Computed values

Formula, Space group, Case, experiment, Functional, Remark, Result
tetragonal FePt5Zn4 (110), #123, 7.9-Å-thick slab, -, DFT (PBEsol), -, density of states N(E) averaged over approximately EF ± 0.2 eV 0.495 states/eV per atom; spin polarization near the Fermi level -37.43 %; maximum local spin moment 3.122 μ_B
cubic Cs2GeBr6 (110), #225, 3.8-Å-thick slab, -, r2SCAN meta-GGA, -, surface energy per unit area 0.13 J m⁻²
Mn2ZnO6, P-31m, "(11-20) surface, 9.6 Å film", -, DFT (PBEsol), -, density of states N(E) averaged over approximately EF ± 0.2 eV 0.373 states/eV per atom; spin polarization near the Fermi level 99.98 %; maximum local spin moment 2.166 μ_B
cubic WAl12, #204, "point defect Si_W, 1 in every 4 substituted", -, r2SCAN meta-GGA, -, energy of substitution 2.57 eV
monoclinic CsKIn2I4, #10, "point defect v_In (q = 0) (site 2 of 2), 32-atom simulation cell, with respect to the elemental phases", -, PET-OMat-S (machine-learned potential), -, formation energy E_f 0.55 eV
tetragonal SrCuO2, -, -, -, r2SCAN meta-GGA, -, density of states N(E) averaged over approximately EF ± 0.4 eV 0.179 states/eV per atom
orthorhombic Sn7ZnO8, #38, "point defect Cu_Sn (site 2 of 5), 1 in every 14 substituted", -, RS-DDH, -, calculated largest spacing between adjacent energy levels near the Fermi level 1.550 eV; calculated gap between the highest occupied and lowest unoccupied levels 1.550 eV; net spin magnetization integrated over the cell 1 μ_B; maximum local spin moment 0.694 μ_B
tetragonal MoCoNi2 (100), #139, 7.0-Å-thick slab, -, r2SCAN meta-GGA, -, mean distance to the closest neighbouring atom 2.391 angstrom; film thickness t from the outermost nuclear positions 5.125 angstrom; minimum interatomic distance 2.326 angstrom
tetragonal CdSn2Te3 (100), #139, 6.6-Å-thick slab, -, r2SCAN meta-GGA, -, work function 4.38 eV
monoclinic Nb2O2F3 (001), #15, 5.4-Å-thick slab, -, HSE06 hybrid DFT, doubtful: it includes the strain energy of another functional's geometry, surface energy per unit area 1.11 J m⁻²
CsBiSTe, R3m, "(11-20) surface, 10.9 Å film", -, DFT-LDA, -, valence band maximum below the vacuum level 3.99 eV
rhombohedral InGaZnO4, #160, "point defect Cr_In, 1 in every 4 substituted", -, HSE06 hybrid DFT, -, energy of substitution -1.43 eV
hexagonal Mg2La, #194, "point defect La_Mg (q = 0) (site 2 of 2), supercell size: 36 atoms", -, rev-vdW-DF2, -, density of states N(E) averaged over approximately EF ± 0.4 eV 1.128 states/eV per atom
tetragonal Pt5Cu, #123, -, -, DFT (PBEsol), -, heat of formation -0.04 eV per atom
tetragonal BaLa2ZnS5, #140, -, -, HSE06 hybrid DFT, -, calculated largest spacing between adjacent energy levels near the Fermi level 2.299 eV; calculated gap between the highest occupied and lowest unoccupied levels 2.299 eV
orthorhombic CaNbO3, -, -, -, mBEEF, -, density of states N(E) averaged over approximately EF ± 0.4 eV 0.352 states/eV per atom
cubic Y12Ni6Sn, #204, "point defect Sn_Ni (q = 0), supercell size: 38 atoms", -, r2SCAN+rVV10, -, density of states N(E) averaged over approximately EF ± 0.4 eV 0.743 states/eV per atom
cubic IrCoCuSi, #216, "point defect v_Co (q = 0), supercell size: 32 atoms", -, HSE06 hybrid DFT, -, density of states N(E) averaged over approximately EF ± 0.4 eV 0.357 states/eV per atom; spin polarization near the Fermi level -10.39 %; net spin magnetization integrated over the cell 8.911 μ_B; maximum local spin moment 1.679 μ_B
hexagonal Ca3Pd2In3Ge (10-10), #189, 13.1-Å-thick slab, -, HSE12s, -, density of states N(E) averaged over approximately EF ± 0.2 eV 0.334 states/eV per atom
rhombohedral Si15Cl, #166, closely spaced dopants, -, WC, doubtful: it includes the strain energy of another functional's geometry, energy of the pair relative to the two isolated defects -2.222 eV
triclinic Bi2S3, #2, "point defect Si_Bi (site 2 of 3), 1 in every 12 substituted", undoped Bi2S3 (Pnma): band gap = 1.3 eV (298 K), DFT (PBEsol), -, calculated largest spacing between adjacent energy levels near the Fermi level 0.745 eV; calculated gap between the highest occupied and lowest unoccupied levels 0.000 eV
rhombohedral SrLa2SnO6, #148, "point defect Ba_Sr, 1 in every 4 substituted", -, MACE-MPA-0 (machine-learned potential), -, energy of substitution 0.89 eV
UPS, P4/nmm, "Sb substituting for S, 12.5% Sb", -, HSEsol, -, net spin magnetization integrated over the cell 16.6 μ_B; maximum local spin moment 1.900 μ_B
tetragonal CsAuC2 (110), #123, 16.7-Å-thick slab, -, DFT-LDA, -, calculated lowest direct bandgap 1.699 eV
monoclinic Cd3ZnTe2Se2, #5, -, -, Stillinger-Weber (force field), -, volume per atom 29.3 Å^3/atom
tetragonal BaMn2Bi2, #139, -, -, PBEsol+DMFT, not the ground state, largest screened d-shell local moment in the paramagnetic phase 3.934 μ_B; maximum instantaneous local moment of a d shell 4.007 μ_B
Mn2CoO6, -, freestanding sheet, -, r2SCAN+rVV10, -, electron affinity χ 7.64 eV
monoclinic K2AgAuSeS, #8, -, -, HSE06 hybrid DFT, -, directional harmonic mean hole mass ⟨1/mh*⟩⁻¹ 0.541 m_e; mixing enthalpy with respect to P-6m2 K2AgAuS2 and P-6m2 K2AgAuSe2 3.559 meV atom⁻¹
hexagonal Hf5ZrN6, #174, -, -, r2SCAN meta-GGA, -, volume per atom 12.8 Å^3/atom
trigonal TaWN, #157, -, -, HSE12s, -, density of states N(E) averaged over approximately EF ± 0.4 eV 0.354 states/eV per atom
monoclinic Zr6C5, #12, -, -, HSE06 hybrid DFT, -, calculated bandgap 0.00 eV
quadruple perovskite SrFe4Cu3O12, -, "point defect Fe_Cu (q = 0), supercell size: 40 atoms", -, r2SCAN meta-GGA, doubtful, average outward displacement of the defect's nearest neighbors -0.001 angstrom; max. displacement of host atoms 0.118 angstrom